Calculated properties

phonons alone in r²SCAN, at 300 K predicts that NaGa₂Al₂ (I4/mmm, #139) has a r2SCAN electron mean free path at 300 K of 23.8 nm.

phonons alone in r²SCAN, at 300 K predicts that TiTc₂Si₆ (I4/mmm, #139) has a r2SCAN electron mean free path at 300 K of 4.1 nm.

phonons alone in r²SCAN, at 300 K predicts that SrMg4Ga (Cmcm) has a r2SCAN electron mean free path at 300 K of 14.5 nm.

phonons alone in r²SCAN, at 300 K predicts that ScCu₂Si₂ (I4/mmm, #139) has a r2SCAN electron mean free path at 300 K of 19.4 nm.

phonons alone in r²SCAN, at 300 K gives LaIn₃ (Pm3̄m, #221) a r2SCAN electron mean free path at 300 K of 7.8 nm.

phonons alone in r²SCAN, at 300 K gives LiPt2Cu (P2/m) a r2SCAN electron mean free path at 300 K of 22.3 nm.

phonons alone in r²SCAN, at 300 K gives Sn₄Sb₃ (C2/m, #12) a r2SCAN electron mean free path at 300 K of 6.2 nm.

phonons alone in r²SCAN, at 300 K gives NiAuSn₂ (P6₃/mmc, #194) a r2SCAN electron mean free path at 300 K of 11.0 nm.

phonons alone in r²SCAN, at 300 K gives HfSiAs (P4/nmm, #129) a r2SCAN electron mean free path at 300 K of 9.2 nm.

phonons alone in r²SCAN, at 300 K predicts that MgTi₄C₂S (P6̄m2, #187) has a r2SCAN electron mean free path at 300 K of 8.5 nm.

phonons alone in r²SCAN, at 300 K predicts that YMg2Cd (F-43m) has a r2SCAN electron mean free path at 300 K of 11.6 nm.

phonons alone in r²SCAN, at 300 K gives L12 yttrium trialuminide a r2SCAN electron mean free path at 300 K of 18.3 nm.

phonons alone in r²SCAN, at 300 K predicts that Pt₅PbSi (P4/mmm, #123) has a r2SCAN electron mean free path at 300 K of 18.2 nm.

phonons alone in r²SCAN, at 300 K gives HfZr₂CdB₄ (P6̄m2, #187) a r2SCAN electron mean free path at 300 K of 7.8 nm.

phonons alone in r²SCAN, at 300 K predicts that RbPt4Ge3 (P4/mmm) has a r2SCAN electron mean free path at 300 K of 7.5 nm.

phonons alone in r²SCAN, at 300 K gives ThRu₂Si₂ (I4/mmm, #139) a r2SCAN electron mean free path at 300 K of 8.5 nm.